According to r2SCAN with HSE06 band edges, Bi on the Ba site in BaBi2B4O10 [P21/c, #14] (under the most favorable growth conditions for the defect) (remark: further charges may be stable) has a formation energy with Fermi level at valence band top (charge +1) of -1.61 eV and a formation energy with Fermi level at valence band top (charge 0) of 1.18 eV.
At the r2SCAN with HSE06 band edges level, a native Ga interstitial in perovskite YGaO3 (under the most favorable growth conditions for the defect) (remark: further charges may be stable) shows a formation energy with Fermi level at valence band top (charge +2) of -1.44 eV.
At the r2SCAN with HSE06 band edges level, vanadium incorporated on the Sb sublattice in AgGeSbO5 [C2/c, #15] (under the most favorable growth conditions for the defect) shows a formation energy with Fermi level at valence band top (charge 0) of 0.98 eV and a formation energy with Fermi level at valence band top (charge -1) of 2.78 eV.
According to r2SCAN with HSE06 band edges, Mn incorporated on the Y sublattice in Y3ONS2 [C2/m, #12] (4i, frac. coords. 0.39 0 0.06, growth conditions minimizing the defect's E_form) has a formation energy with Fermi level at valence band top (charge +3) of 0.30 eV and a formation energy with Fermi level at valence band top (charge +1) of 1.23 eV.
At the r2SCAN with HSE06 band edges level, a W vacancy in RbLaW2O8 [C2/m, #12] (4i, frac. coords. 0.3 0 0.07, growth conditions minimizing the defect's E_form) shows a formation energy with Fermi level at valence band top (charge +3) of 2.60 eV, a formation energy with Fermi level at valence band top (charge +1) of 3.91 eV, a formation energy with Fermi level at valence band top (charge -1) of 8.11 eV, a formation energy with Fermi level at valence band top (charge -2) of 11.24 eV, a formation energy with Fermi level at valence band top (charge -3) of 14.19 eV and a formation energy with Fermi level at valence band top (charge -5) of 22.68 eV.
At the r2SCAN with HSE06 band edges level, vanadium incorporated on the Ga sublattice in SrGa2O4 [P21, #4] (2a site (0.22, 0.67, 0.72), most favorable growth conditions for the defect) (remark: further charges may be stable) shows a formation energy with Fermi level at valence band top (charge +2) of -5.32 eV, a formation energy with Fermi level at valence band top (charge +1) of -2.67 eV and a formation energy with Fermi level at valence band top (charge 0) of 1.17 eV.
At the r2SCAN with HSE06 band edges level, Co incorporated on the Ir sublattice in IrV3O9 [C2/c, #15] (under the most favorable growth conditions for the defect) shows a formation energy with Fermi level at valence band top (charge 0) of 0.65 eV.
At the r2SCAN with HSE06 band edges level, C incorporated on the Zn sublattice in wurtzite ZnO (under the most favorable growth conditions for the defect) (remark: further charges may be stable) shows a formation energy with Fermi level at valence band top (charge +2) of -1.10 eV and a formation energy with Fermi level at valence band top (charge +1) of 1.30 eV.
At the r2SCAN with HSE06 band edges level, interstitial W in CaWO4 [I41/a] (in the growth that favours it most) (remark: further charges may be stable) shows a formation energy with Fermi level at valence band top (charge +1) of 0.65 eV.
At the r2SCAN with HSE06 band edges level, Hf incorporated on the Ti sublattice in tetragonal BaTiO3 [P4mm, #99] (under the most favorable growth conditions for the defect) (remark: By its imaginary polar vibration the perfect crystal would distort at 0 K, and these numbers are for the undistorted form) shows a formation energy with Fermi level at valence band top (charge 0) of 0.18 eV.
At the r2SCAN with HSE06 band edges level, Ti on Mg's site in Mg2TiO4 [P4122] (site 4a at 0 0.25 0, in the growth that favours it most) shows a formation energy with Fermi level at valence band top (charge 0) of 0.09 eV.
At the r2SCAN with HSE06 band edges level, N incorporated on the O sublattice in Zr3GeO8 [I-42m, #121] (8i, frac. coords. 0.21 0.21 0.41, growth conditions minimizing the defect's E_form) (remark: further charges may be stable) shows a formation energy with Fermi level at valence band top (charge +2) of -0.27 eV.
At the r2SCAN with HSE06 band edges level, Mo on V's site in tetragonal LaVO4 [I41/amd] (in the growth that favours it most) (remark: further charges may be stable) shows a formation energy with Fermi level at valence band top (charge +1) of -3.47 eV and a formation energy with Fermi level at valence band top (charge 0) of 0.10 eV.
At the r2SCAN with HSE06 band edges level, Mn incorporated on the Sn sublattice in Sn2O(CN2) [Pccn, #56] (chemical potential limit: equilibrium with host decomposition phases) shows a formation energy with Fermi level at valence band top (charge +1) of 0.64 eV and a formation energy with Fermi level at valence band top (charge 0) of 0.86 eV.
At the r2SCAN with HSE06 band edges level, Cl incorporated on the O sublattice in edgarbaileyite (Hg6Si2O7) (chemical potentials from equilibrium with the compound's decomposition products, position 8j, (x, y, z) = (0.19, 0.18, 0.26)) shows a formation energy with Fermi level at valence band top (charge +1) of 1.08 eV.
According to r2SCAN with HSE06 band edges, Y incorporated on the Ba sublattice in BaPd(SO4)2 [C2/m, #12] (under the most favorable growth conditions for the defect) (remark: further charges may be stable) has a formation energy with Fermi level at valence band top (charge +1) of -0.11 eV.
At the r2SCAN with HSE06 band edges level, Ru incorporated on the Hf sublattice in o-HfO2 [Pca21, #29] (under the most favorable growth conditions for the defect) shows a formation energy with Fermi level at valence band top (charge +2) of -1.65 eV, a formation energy with Fermi level at valence band top (charge +1) of -0.65 eV, a formation energy with Fermi level at valence band top (charge 0) of 1.52 eV, a formation energy with Fermi level at valence band top (charge -1) of 4.39 eV, a formation energy with Fermi level at valence band top (charge -2) of 8.29 eV and a formation energy with Fermi level at valence band top (charge -3) of 13.09 eV.
At the r2SCAN with HSE06 band edges level, vanadium incorporated on the Te sublattice in K2TeO3 [P-3, #147] (under the most favorable growth conditions for the defect) shows a formation energy with Fermi level at valence band top (charge +1) of -1.47 eV, a formation energy with Fermi level at valence band top (charge 0) of 1.64 eV and a formation energy with Fermi level at valence band top (charge -1) of 4.33 eV.
At the r2SCAN+rVV10 with HSE06 band edges level, Re incorporated on the B sublattice in hexagonal BN (under the most favorable growth conditions for the defect) shows a formation energy with Fermi level at valence band top (charge +3) of 4.03 eV, a formation energy with Fermi level at valence band top (charge +2) of 3.04 eV, a formation energy with Fermi level at valence band top (charge +1) of 4.24 eV, a formation energy with Fermi level at valence band top (charge 0) of 6.52 eV, a formation energy with Fermi level at valence band top (charge -1) of 10.48 eV and a formation energy with Fermi level at valence band top (charge -2) of 15.58 eV.
According to r2SCAN with HSE06 band edges, Sb incorporated on the Sn sublattice in SnGeO4 [Cmmm, #65] (under the most favorable growth conditions for the defect) (remark: further charges may be stable) has a formation energy with Fermi level at valence band top (charge 0) of 0.32 eV.
According to r2SCAN with HSE06 band edges, Sn on the Nb site in foordite SnNb2O6 (under the most favorable growth conditions for the defect) (remark: further charges may be stable) has a formation energy with Fermi level at valence band top (charge 0) of 1.53 eV and a formation energy with Fermi level at valence band top (charge -1) of 1.94 eV.
According to r2SCAN with HSE06 band edges, Gd incorporated on the Zn sublattice in Zn3BeO4 [Pmn21, #31] (2a site (0, 0.15, 0), most favorable growth conditions for the defect) (remark: further charges may be stable) has a formation energy with Fermi level at valence band top (charge +1) of -1.54 eV and a formation energy with Fermi level at valence band top (charge 0) of 1.89 eV.
At the r2SCAN with HSE06 band edges level, Al on Sn's site in BaSn(PO4)2 [C2/m] (in the growth that favours it most) (remark: further charges may be stable) shows a formation energy with Fermi level at valence band top (charge 0) of 1.09 eV.
According to r2SCAN+rVV10 with HSE06 band edges, Mo on Te's site in CdMoTeO6 [P-421m] (in the growth that favours it most) (remark: further charges may be stable) has a formation energy with Fermi level at valence band top (charge +1) of -0.34 eV.
At the r2SCAN with HSE06 band edges level, a native Bi interstitial in Bi3TaO7 [P-1, #2] (under the most favorable growth conditions for the defect) (remark: further charges may be stable) shows a formation energy with Fermi level at valence band top (charge +2) of -0.26 eV.
According to r2SCAN with HSE06 band edges, Nb incorporated on the Mo sublattice in beta-RbNdMo2O8 (under the most favorable growth conditions for the defect) has a formation energy with Fermi level at valence band top (charge 0) of 2.39 eV and a formation energy with Fermi level at valence band top (charge -1) of 3.85 eV.
At the r2SCAN with HSE06 band edges level, a native Ca interstitial in SrCa2O3 [P-3m1, #164] (under the most favorable growth conditions for the defect) (remark: further charges may be stable) shows a formation energy with Fermi level at valence band top (charge +2) of -2.18 eV.
According to r2SCAN with HSE06 band edges, Co on Sr's site in SrSiO3 [Pm-3m] (in the growth that favours it most) (remark: further charges may be stable) has a formation energy with Fermi level at valence band top (charge +3) of 0.98 eV and a formation energy with Fermi level at valence band top (charge +1) of 0.84 eV.
According to r2SCAN with HSE06 band edges, N on O's site in Sr2GaTaO6 [I4/m] (site 4e at 0 0 0.25, in the growth that favours it most) has a formation energy with Fermi level at valence band top (charge +2) of -0.44 eV.
According to r2SCAN with HSE06 band edges, a native O interstitial in Y3ScO6 [R-3, #148] (under the most favorable growth conditions for the defect) has a formation energy with Fermi level at valence band top (charge +2) of 0.97 eV and a formation energy with Fermi level at valence band top (charge +1) of 0.95 eV.
At the r2SCAN with HSE06 band edges level, Na on Ba's site in orthorhombic BaF2 [Pnma] (in the growth that favours it most) (remark: further charges may be stable) shows a formation energy with Fermi level at valence band top (charge 0) of 0.71 eV.
At the r2SCAN with HSE06 band edges level, Ce incorporated on the Sr sublattice in Sr2CuO2Br [R-3m, #166] (under the most favorable growth conditions for the defect) shows a formation energy with Fermi level at valence band top (charge +2) of -0.62 eV and a formation energy with Fermi level at valence band top (charge +1) of 0.39 eV.